Calculated properties

Calculations on In4BNP4 [R3m] with MACE-MPA-0 (machine-learned potential) yield an enthalpy of formation of 0.1 eV per atom.
With PBEsol, we obtain for NiRu2Hf3 [I4/mmm] (I4/mmm configuration, 67% heteroatomic pairs) an enthalpy of formation of -0.6 eV per atom.
Calculations on Co4AgAl5 [P4/mmm] with LDA (remark: doubtful: it includes the strain energy of another functional's geometry) yield an enthalpy of formation of -0.6 eV per atom.
Calculations on Cd2Ir4WMo [P4/mmm] with PET-OMat-S (machine-learned potential) yield an enthalpy of formation of -0.1 eV per atom.